DFT results

With PBEsol on HSE06 geometries, we obtain for the point defect Os_Al in alpha-aluminium oxide (charge -2, spin 1/2, about C1 symmetry) (remark: this charge is never the stable one) an integrated spin density summed over all Al sites of 0.08 electrons, an integrated spin density summed over all O sites of 0.36 electrons and an integrated spin density summed over all Os sites of 0.56 electrons.